With TPSS, we obtain for FePt2Ni in P4/mmm (+2.25% shear strain between [100] and [001]) a density of states within about 0.2 eV of the Fermi level of 0.686 states/eV per atom, a mean Fermi velocity of 3.979 10⁵ m/s, a spin polarisation near the Fermi level of -53.51 % and a largest spin moment on one atom of 3.359 μB. Calculations on SrAl2Si2 in P-3m1, trigonal with SCAN yield a density of states within about 0.2 eV of the Fermi level of 0.090 states/eV per atom. With PBE+D3(BJ), we obtain for PtNiSe2 in R3m, rhombohedral a density of states within about 0.2 eV of the Fermi level of 0.568 states/eV per atom and a mean Fermi velocity of 5.739 10⁵ m/s. With DFT (PBEsol), we obtain for Ir2PtNiSi4 in Pm (-3% biaxial strain in the (001) plane, other dimensions held) a density of states within about 0.2 eV of the Fermi level of 0.196 states/eV per atom, an energy relative to the unstrained cell of 42.66 meV/atom and a mean in-plane stress, positive in tension of -17.56 GPa. Calculations on rock salt LaTe in Fm-3m, cubic with DFT (r2SCAN) yield a density of states within about 0.2 eV of the Fermi level of 0.684 states/eV per atom and a mean Fermi velocity of 6.593 10⁵ m/s. With DFT-LDA, we obtain for NiCu2 in I4/mmm, tetragonal (+1.6% biaxial strain in the (001) plane) (remark: doubtful) a density of states within about 0.2 eV of the Fermi level of 0.596 states/eV per atom. With DFT (PBEsol), we obtain for Ta2VTiSi4 in Pmm2, orthorhombic a density of states within about 0.2 eV of the Fermi level of 0.469 states/eV per atom. Calculations on hcp Ru in P63/mmc (at 2 GPa) with vdW-DF-cx yield a density of states within about 0.2 eV of the Fermi level of 0.766 states/eV per atom and a mean Fermi velocity of 7.042 10⁵ m/s. Calculations on AgPt3Au2 in C2 (-0.8% biaxial strain in the (001) plane) with DFT (r2SCAN) yield a density of states within about 0.2 eV of the Fermi level of 0.612 states/eV per atom, an energy relative to the unstrained cell of 1.703 meV/atom and a mean in-plane stress, positive in tension of -2.126 GPa. With rev-vdW-DF2, we obtain for ZnCu3S4 in P4mm a density of states within about 0.2 eV of the Fermi level of 0.369 states/eV per atom. Calculations on PtNiTe2 in R3m, rhombohedral with r2SCAN+rVV10 yield a density of states within about 0.2 eV of the Fermi level of 0.495 states/eV per atom and a mean Fermi velocity of 7.276 10⁵ m/s. Calculations on AuC6 in P6/mmm, hexagonal with DFT (PBEsol) yield a density of states within about 0.2 eV of the Fermi level of 0.194 states/eV per atom. With WC, we obtain for AgCuSn in I4mm, tetragonal (at 16 GPa) a density of states within about 0.2 eV of the Fermi level of 0.246 states/eV per atom and a mean Fermi velocity of 10.88 10⁵ m/s. Calculations on NiAs-type FeSe (+1.5% biaxial strain in the (0001) plane) with DFT (PBE) yield a density of states within about 0.2 eV of the Fermi level of 1.072 states/eV per atom, a mean Fermi velocity of 3.065 10⁵ m/s, a spin polarisation near the Fermi level of -42.89 %, a largest spin moment on one atom of 2.392 μB, an energy relative to the unstrained cell of 3.262 meV/atom and a mean in-plane stress, positive in tension of 2.176 GPa. With optB88-vdW, we obtain for AuCuSn2 in P-3m1, trigonal (-3% uniaxial strain along [0001]) a density of states within about 0.2 eV of the Fermi level of 0.341 states/eV per atom, a mean Fermi velocity of 11.18 10⁵ m/s and a uniaxial stress, positive in tension of -3.698 GPa. With DFT (PBEsol), we obtain for CsCl-type LiAg in Pm-3m a density of states within about 0.2 eV of the Fermi level of 0.293 states/eV per atom and a melting point of 646.0 K. Calculations on MnNi2P in Fm-3m, cubic with DFT (r2SCAN) yield a density of states within about 0.2 eV of the Fermi level of 0.491 states/eV per atom, a mean Fermi velocity of 4.162 10⁵ m/s, a spin polarisation near the Fermi level of 11.03 % and a largest spin moment on one atom of 3.639 μB. With DFT (r2SCAN), we obtain for TiTa2Nb2N5 in R-3m, rhombohedral a density of states within about 0.2 eV of the Fermi level of 0.436 states/eV per atom. With DFT-LDA, we obtain for LiNiGa2 in Fm-3m, cubic a density of states within about 0.2 eV of the Fermi level of 0.248 states/eV per atom and a mean Fermi velocity of 9.514 10⁵ m/s. With DFT-LDA, we obtain for NaSnNbBiO6 in F-43m, cubic a density of states within about 0.2 eV of the Fermi level of 0.178 states/eV per atom. Calculations on B1 HfC with DFT (r2SCAN) yield a density of states within about 0.2 eV of the Fermi level of 0.116 states/eV per atom. Calculations on V6FeNi in Pm-3, cubic with optB88-vdW yield a density of states within about 0.2 eV of the Fermi level of 0.869 states/eV per atom. With DFT (PBEsol), we obtain for SiC in P6_3/mmc, hexagonal (at 10 GPa) a density of states within about 0.2 eV of the Fermi level of 0.103 states/eV per atom and an enthalpy relative to the zinc blende structure of 586.9 meV/atom. With DFT-LDA, we obtain for In4N3As in Amm2 (+2% biaxial strain in the (010) plane, other dimensions held) a density of states within about 0.2 eV of the Fermi level of 0.118 states/eV per atom, an energy relative to the unstrained cell of 10.18 meV/atom and a mean in-plane stress, positive in tension of 4.334 GPa.